DFT results

PBE run on MoRuSiGe (Pmm2) finished: near-Fermi-level density of states (DOS, window half-width ≈ 0.4 eV) = 0.688 states/eV per atom
CHGNet 0.3.0 (machine-learned potential) run on L12 FePt₃ (remark: not the ground state; without LO-TO splitting) finished: highest phonon wavenumber at q = 0 (without LO–TO splitting) = 148 cm-1